| Formula | Symmetry | System | Functional | Result |
|---|---|---|---|---|
| CaSbF5 | #63 | (100) slab | r²SCAN+rVV10 | surface energy γ 0.55 J/m^2 |
| Zr2TaC2 | #47 | - | r2SCAN | mass density 8.84 g/cm^3; formation energy with respect to competing phases 158 meV per atom; cohesive energy per atom 7.62 eV/atom; electronic DOS g(EF) 0.33 per eV per atom |